First-principles data

CuScSe₂ in P3m1 by DFT-r2SCAN → effective mass of electrons 0.76 m0
Mg₅HgS₄Te₂ in P3m1 by DFT-r2SCAN → effective mass of electrons 0.24 m0